Compound	Case	Theory	Remark	Result
Ba-alloyed SrTiO3 perovskite with 4 Ba on the Sr sublattice per 8 formula units	one quasi-random cell, (001) film clamped to the lattice of SrMoO3, space group Cc, pseudocubic axes a ≤ b	DFT-PBEsol	not checked against measurements; for one orientation of the dopants; omits the quantum motion that keeps real SrTiO3 non-polar; includes local shifts around the defects	avg. Ti polar shift ∥ a 0.088 angstrom; mean Ti polar displacement ⟨u_b⟩ 0.088 angstrom; mean polar off-centring of titanium along the c axis 0.054 angstrom
rutile cell of 8 TiO2 formula units in which silicon replaces 1 of the titanium atoms	(101) film clamped to the lattice of MoO2, space group P1, the ideal rutile cell's axes	DFT (LDA)	not checked against measurements; undoped rutile TiO2 comes out much too soft; includes local shifts around the defects	avg. Ti polar shift ∥ a 0.017 angstrom; mean Ti polar displacement ⟨u_b⟩ 0.008 angstrom; mean polar off-centring of titanium along the c axis 0.007 angstrom
perovskite (SrTiO3)_8 containing 6 Sr-site Y and 6 Ti-site Al	one quasi-random cell, stress-free, space group Pm, pseudocubic axes a ≤ b ≤ c	r2SCAN+rVV10	not checked against measurements; omits the quantum motion that keeps real SrTiO3 non-polar; includes local shifts around the defects	avg. Ti polar shift ∥ a 0.000 angstrom; mean Ti polar displacement ⟨u_b⟩ 0.019 angstrom; mean polar off-centring of titanium along the c axis 0.004 angstrom; ionic polarization calculated from formal charges 1.4 μC cm⁻²
perovskite SrTiO3 with 4 Ca for Sr in 8 formula units	one quasi-random cell, (111) film at 0% biaxial strain, space group P1, pseudocubic axes a ≤ b ≤ c	DFT-PBEsol	not checked against measurements; the perovskite cell's tilts and polarity may come from its cation order; omits the quantum motion that keeps real SrTiO3 non-polar; includes local shifts around the defects	avg. Ti polar shift ∥ a 0.000 angstrom; mean Ti polar displacement ⟨u_b⟩ 0.034 angstrom; mean polar off-centring of titanium along the c axis 0.149 angstrom
anatase TiO2 with 1 Al for Ti and 1 interstitial Li in 16 formula units	lowest arrangement found, stress-free, space group C2, the ideal anatase cell's axes a ≤ b	DFT (LDA)	not checked against measurements; includes local shifts around the defects	avg. Ti polar shift ∥ a 0.004 angstrom; mean Ti polar displacement ⟨u_b⟩ 0.004 angstrom; mean polar off-centring of titanium along the c axis 0.000 angstrom; ionic polarization calculated from formal charges 0.8 μC cm⁻²
anatase TiO2 with 1 Al for Ti and 1 Cl for O in 16 formula units	lowest arrangement found, stress-free, space group P1, the ideal anatase cell's axes a ≤ b	r2SCAN+rVV10	not checked against measurements; includes local shifts around the defects	avg. Ti polar shift ∥ a 0.026 angstrom; mean Ti polar displacement ⟨u_b⟩ 0.010 angstrom; mean polar off-centring of titanium along the c axis 0.026 angstrom
Sr5Ti4O13 (Ruddlesden-Popper)	(001) film at +0.5% biaxial strain, space group Cc, the ideal Ruddlesden-Popper cell's axes a ≤ b	DFT-PBEsol	not checked against measurements; functionals disagree on whether it's polar	avg. Ti polar shift ∥ a 0.038 angstrom; mean Ti polar displacement ⟨u_b⟩ 0.038 angstrom; mean polar off-centring of titanium along the c axis 0.000 angstrom
Zr-alloyed SrTiO3 perovskite with 2 Zr on the Ti sublattice per 8 formula units	one quasi-random cell, stress-free, space group Cmc21, pseudocubic axes a ≤ b ≤ c	DFT (LDA)	not checked against measurements; its symmetry isn't settled; omits the quantum motion that keeps real SrTiO3 non-polar; includes local shifts around the defects	avg. Ti polar shift ∥ a 0.000 angstrom; mean Ti polar displacement ⟨u_b⟩ 0.000 angstrom; mean polar off-centring of titanium along the c axis 0.103 angstrom
TiO2 (rutile)	(110) film strained 50% of the way to the lattice of IrO2, space group Cmm2, the ideal rutile cell's axes a ≤ b	r2SCAN+rVV10	not checked against measurements; undoped rutile TiO2 comes out much too soft	avg. Ti polar shift ∥ a 0.000 angstrom; mean Ti polar displacement ⟨u_b⟩ 0.000 angstrom; mean polar off-centring of titanium along the c axis 0.110 angstrom
TiO2 (anatase, 8 f.u.) with 4 of the Ti sites occupied by Al and 2 of the O sites vacant	lowest arrangement found, stress-free, space group P1, the ideal anatase cell's axes a ≤ b	DFT-PBEsol	not checked against measurements; the anatase cell is probably only metastable; the anatase cell is partly reconstructed; an anion lies between two sites, so this means little; includes local shifts around the defects	avg. Ti polar shift ∥ a 0.007 angstrom; mean Ti polar displacement ⟨u_b⟩ 0.241 angstrom; mean polar off-centring of titanium along the c axis 0.150 angstrom; ionic polarization calculated from formal charges 38.0 μC cm⁻²
anatase TiO2 co-doped with 1 Al and 1 P on Ti sites per 8 formula units	lowest arrangement found, stress-free, space group P1, the ideal anatase cell's axes a ≤ b	DFT-PBEsol	not checked against measurements; includes local shifts around the defects	avg. Ti polar shift ∥ a 0.042 angstrom; mean Ti polar displacement ⟨u_b⟩ 0.015 angstrom; mean polar off-centring of titanium along the c axis 0.010 angstrom
anatase cell of 8 TiO2 units with strontium replacing 1 of the titanium atoms and 2 H in the interstices	lowest arrangement found, stress-free, space group P2, the ideal anatase cell's axes a ≤ b	r2SCAN+rVV10	not checked against measurements; includes local shifts around the defects	avg. Ti polar shift ∥ a 0.029 angstrom; mean Ti polar displacement ⟨u_b⟩ 0.029 angstrom; mean polar off-centring of titanium along the c axis 0.000 angstrom; ionic polarization calculated from formal charges 3.4 μC cm⁻²